Calculated properties

Q: What does WC give for a (100) slab of tetragonal LiFeP (P4/nmm) (9.1 Å film) (remark: doubtful)?
A: The near-Fermi-level density of states (DOS, window half-width ≈ 0.2 eV) is 0.652 states/eV per atom.

Q: What does PET-OMat-S+D3(BJ) (machine-learned potential) give for the neutral Al_Ga defect in orthorhombic ordered In0.5Ga0.25Al0.25As (Pmm2) (32-atom cell, from the pure elements)?
A: The formation energy E_f is -0.24 eV.